First-principles data

With r2SCAN+rVV10, we obtain for YAg3Te3 (P-31m) a net spin moment of 0.00 μ_B/atom.